Simulation summary

| Compound | Space group | System | Functional | Remark | Result |
|---|---|---|---|---|---|
| Sn$_{5}$Se$_{2}$Te$_{3}$ | R$\bar{3}$m | - | PET-MAD-S 1.6 (machine-learned potential) | - | volume per atom 30.4 Å3/atom |
| HgSnCO | R3m | shear strain of +3.6% between the [1$\bar{1}$00] and [0001] directions | GGA-PBE | without LO-TO splitting | ω$_{max}$(Γ) 572 cm⁻¹ |